## KAuTe2 in P4/mbm, (100) surface, 16.1 Å film
SCAN+rVV10 results
CBM depth below vacuum: 4.25 eV

## GaTaO$_4$ (100) in C2/m, d$_{slab}$ = 12.0 Å
HSE03 results
CBM depth below vacuum: 2.50 eV

## Cs$_2$OsO$_2$Cl$_4$ (100) in I4/mmm, d$_{slab}$ = 10.8 Å
HSE06 results
CBM depth below vacuum: 3.83 eV

## Cs$_2$KCrBr$_6$ (110) in Fm$\bar{3}$m, d$_{slab}$ = 15.7 Å
r2SCAN+rVV10 results
CBM depth below vacuum: 4.19 eV

## Pb$_4$AsI$_5$ (100) in C2/m, d$_{slab}$ = 9.6 Å
PBEsol results
CBM depth below vacuum: 3.99 eV

## HfSn$_2$SiO$_8$ (010) in Immm, d$_{slab}$ = 9.8 Å
HSE06 results
CBM depth below vacuum: 4.87 eV

## ScAgTe$_2$ (100) in P$\bar{4}$2$_1$m, d$_{slab}$ = 13.4 Å
BEEF-vdW results
CBM depth below vacuum: 4.89 eV

## Hg$_3$S$_2$Se (010) in Cmc2$_1$, d$_{slab}$ = 7.3 Å
PBEsol results
CBM depth below vacuum: 4.81 eV

## MgO (11$\bar{2}$0) in P6$_3$mc, d$_{slab}$ = 4.9 Å
LDA results
CBM depth below vacuum: 2.99 eV
measured: MgO (Fm-3m): electron affinity 1 eV

## Hf$_2$N$_2$O (100) in C2/m, d$_{slab}$ = 11.1 Å
PBEsol results
CBM depth below vacuum: 3.02 eV

## SrO$_4$Cl$_2$ in Ccce, 2D sheet, 1L
rev-vdW-DF2 results
CBM depth below vacuum: 2.20 eV

## NaTl2AlF6 in Fm-3m, (110) surface, 8.8 Å film
r2SCAN+rVV10 results
CBM depth below vacuum: 2.62 eV

## Cs$_2$Tl$_3$Cl$_5$ (100) in C2/m, d$_{slab}$ = 13.3 Å
HSE06 results
CBM depth below vacuum: 1.77 eV

## K$_2$SnBr$_4$ (110) in C2/m, d$_{slab}$ = 8.1 Å
LDA results
CBM depth below vacuum: 3.17 eV

## Ga$_6$Se$_5$S, 2D sheet
GAM results
remark: doubtful
CBM depth below vacuum: 3.64 eV

## Cd$_3$Zn$_2$S$_2$Te$_3$ (11$\bar{2}$0) in R3m, d$_{slab}$ = 4.3 Å
GAM results
CBM depth below vacuum: 3.36 eV